Computed values

We ran PET-OMat-S (machine-learned potential) on zinc-blende ZnSe in F-43m (+1.8% shear strain between [110] and [001]) and found that its strain energy per atom is 0.934 meV per atom and its shear stress σ_s is 0.693 GPa.

We ran MACE-MPA-0 (machine-learned potential) on ZnCd4SSe4 in Imm2, orthorhombic (strained +1.5% in shear between [100] and [010]) and found that its softest optical mode frequency at q = 0 (negative if unstable) is 32.92 cm⁻¹.

We ran DFT (PBEsol) on CsKAuSb in Ama2, orthorhombic and found that its electron band mass is 0.66 mₑ.

When Ba3Mg3Sb2AsH3 in R3, rhombohedral is calculated with MACE-MPA-0 (machine-learned potential), the compression modulus is 34 GPa.

When LaPbO2Br in I4mm, tetragonal (-1% equibiaxial strain in (001)) is calculated with DFT (PBEsol), the low-frequency dielectric constant is 17.

We ran rev-vdW-DF2 on PtS in P42/mmc (-1.5% uniaxial strain along [100], other dimensions held) and found that its softest optical mode frequency at q = 0 (negative if unstable) is 103.9 cm⁻¹.

When NaIrF6 in R-3, rhombohedral is calculated with r2SCAN meta-GGA, the net spin moment is 0.2 μ_B/atom.

When Ti3PtSe8 in P-3m1 is calculated with DFT-LDA (remark: doubtful: it includes the strain energy of another functional's geometry), the ΔH_f is -0.9 eV/atom.

We ran HSE06 hybrid DFT on Sn2Ge3S2Se3 in R3m, rhombohedral and found that its theoretical E_g is 0.3 eV.

We ran SCAN on HfTh2O3I6 in Cm, monoclinic and found that its theoretical E_g is 1.5 eV.

When Pd3In in P63/mmc is calculated with HSEsol+SOC, the theoretical E_g is 0.0 eV.

We ran MACE-MPA-0 (machine-learned potential) on lead metaantimonate in C2/m, monoclinic (keeping the PbV2O6 lattice) (remark: doubtful: it relaxed to a cell whose proportions differ from the given one's by over 8%; without LO-TO splitting) and found that its ω_max(Γ) is 757 cm⁻¹.

We ran DFT (PBEsol) on FeAl in Pm-3m and found that its net spin moment is 0.4 μ_B/atom.

When CuNiGe3O8 in Cm is calculated with DFT (PBEsol), the theoretical E_g is 0.2 eV.

We ran DFT (PBEsol) on PbMg4Te3Se2 in C2/m, monoclinic and found that its elastic Debye temperature θ_D is 265.2 K.

We ran MACE-MPA-0 (machine-learned potential) on RbNa2CuS2 in I4/mmm, tetragonal (remark: doubtful: the cell is unstable against strain in DFT) and found that its elastic constant C11 is 41.44 GPa, its elastic constant C12 is 12.05 GPa, its elastic constant C13 is 20.58 GPa, its elastic constant C33 is 47.97 GPa and its elastic constant C44 is -7.59 GPa.

When Ba2SiGeO6 in Fm-3m is calculated with MS0, the ΔH_f is -2.5 eV/atom.

When GaBr2I in P63/mmc, hexagonal (-1% equibiaxial strain in (11-20)) is calculated with HISS, the theoretical direct band gap is 2.369 eV.

When HfTiLi in P4/nmm, tetragonal is calculated with r2SCAN meta-GGA, the crystallographic density D_x is 6.449 g/cm3, the average nearest-neighbor distance is 2.819 angstrom, the unit-cell parameter a is 3.368 angstrom, the unit-cell parameter c is 10.59 angstrom and the average distance from the Li site to its 14 nearest neighbors is 3.252 angstrom.

We ran vdW-DF2 on SrHOBr in P63mc, hexagonal (remark: without LO-TO splitting) and found that its ω_max(Γ) is 3459 cm⁻¹.

We ran DFT-LDA on Sr4PBiO in I4mm, tetragonal (remark: doubtful: it includes the strain energy of another functional's geometry) and found that its ΔH_f is -1.7 eV/atom.

When 1T-Gd2CCl2 in P-3m1, trigonal is calculated with SevenNet-l3i5+D3(BJ) (machine-learned potential), the ΔH_f is -1.6 eV/atom.

When CaSc2Ni3 in P4/mmm, tetragonal is calculated with DFT (PBEsol), the softest optical mode frequency at q = 0 (negative if unstable) is 79.65 cm⁻¹.

We ran r2SCAN meta-GGA on NiCdGa in Amm2, orthorhombic and found that its density of states within about 0.2 eV of the Fermi energy is 0.422 states/eV per atom.